Calculated properties

PBEsol run on monoclinic platinum palladium silicide Pt3PdSi4 (P2_1/m, no. 11) finished: mean separation ⟨d⟩ between palladium and its 10 closest neighbors = 2.663 angstrom
PBEsol run on monoclinic Ir4NiPdPt2Si8 (Cm, no. 8) finished: mean separation ⟨d⟩ between palladium and its 10 closest neighbors = 2.655 angstrom, mean separation ⟨d⟩ between nickel and its 10 closest neighbors = 2.600 angstrom